Computed values

crystal	space group	case	theory	remark	energy of substitution [eV]
ScInSe2	R3m	P substituting for Se (site 2 of 2), 1 in 14	N12	-	1.36
CaMgSc$_4$O$_8$	R3m, rhombohedral	zirconium replacing scandium (ZrSc) (4-fold site), 1 of 16 replaced	r2SCAN+rVV10	doubtful	2.04
Sn$_3$Si$_5$C$_6$Ge$_2$	P1, triclinic	antimony replacing silicon (SbSi) (site 5 of 5), 1 of 10 replaced	PET-MAD-S 1.6 (machine-learned potential)	doubtful: the cells may differ in a second way, such as a distortion that only some of them made, so their differences needn't come from the stated change	1.99
ZrNi$_4$Ag	F$\bar{4}$3m, cubic	gold replacing silver (AuAg), 1 of 4 replaced	PBEsol	-	-0.62
K2NiF4-type Ca2SiO4	I4/mmm	Mg substituting for Ca, 1 in 10	rSCAN	doubtful: it includes the strain energy of another functional's geometry	1.96
1T-HfSe$_2$	P$\bar{3}$m1, trigonal	sulfur replacing selenium (SSe), 1 of 18 replaced	MS2	doubtful: it includes the strain energy of another functional's geometry	-0.41
Ag$_3$PSe$_4$	Pmn2$_1$, orthorhombic	aluminum replacing silver (AlAg) (site 2 of 2), 1 of 12 replaced	r²SCAN	-	-0.55
VW$_2$Si$_6$	I4/mmm, tetragonal	manganese replacing vanadium (Mn$_{\mathrm{V}}$), 1 of 4 replaced	PBEsol	-	0.31
calcium titanate-type MgAl$_2$O$_4$	-	tantalum replacing aluminum (TaAl), 1 of 12 replaced	PET-OMat-S (machine-learned potential)	-	4.22
In$_3$Al$_3$P$_5$Sb	Pm, monoclinic	cadmium replacing indium (CdIn) (next to 3 P and 1 Sb), 1 of 6 replaced	PBEsol+D3(BJ)	doubtful: it includes the strain energy of another functional's geometry	0.53
Ti$_5$ZnGa$_2$	C2/m, monoclinic	aluminum replacing zinc (AlZn), 1 of 4 replaced	HSE06	-	-0.93
Ta$_2$Co	I4/mcm, tetragonal	iron replacing cobalt (FeCo), 1 of 8 replaced	r²SCAN	-	0.70
In$_2$AlAs$_2$Sb	I$\bar{4}$m2, tetragonal	silicon replacing arsenic (SiAs), 1 of 10 replaced	r²SCAN	doubtful	1.71
ZrNi2Si2	I4/mmm	Ga substituting for Ni, 1 in 10	r²SCAN	-	1.37
BSeS	P$\bar{1}$, triclinic	antimony replacing selenium (SbSe), 1 of 12 replaced	r2SCAN+D3(BJ)-ATM	doubtful: it includes the strain energy of another functional's geometry	1.23
Zr$_3$Pt$_2$AuAl$_3$	P31m, trigonal	iron replacing platinum (FePt), 1 of 6 replaced	LDA	doubtful: it includes the strain energy of another functional's geometry	1.56
GdTaO$_4$	P2/c, monoclinic	cadmium replacing gadolinium (CdGd), 1 of 4 replaced	r²SCAN	-	8.97
Pt$_4$AuSn	P2$_1$/m, monoclinic	silver replacing platinum (AgPt) (next to 1 Au, 10 Pt and 1 Sn), 1 of 16 replaced	r²SCAN	-	-0.04
Ca$_2$In$_8$Ga	Cmmm, orthorhombic	tin replacing indium (SnIn) (site 3 of 3), 1 of 24 replaced	PET-MAD-S 1.6 (machine-learned potential)	-	0.16
Pd$_3$As	P1, triclinic	lead replacing arsenic (PbAs), 1 of 8 replaced	LDA	doubtful: it includes the strain energy of another functional's geometry	1.25
hexagonal Gd2O3	P-3m1	Sc substituting for Gd, 1 in 12	r²SCAN	doubtful: it includes the strain energy of another functional's geometry	0.20
Gd$_2$Ti$_2$O$_7$	Fd$\bar{3}$m, cubic	hafnium replacing titanium (HfTi), 1 of 8 replaced	r²SCAN	-	-1.08
ordered Cd$_{0.2}$Zn$_{0.8}$O	I$\bar{4}$m2, tetragonal	bismuth replacing cadmium (BiCd), 1 of 5 replaced	HSE06	doubtful: it includes the strain energy of another functional's geometry	1.66
CoPd3Ni4	C2/m	Zn substituting for Co, 1 in 4	HSE06	doubtful: it includes the strain energy of another functional's geometry	-0.91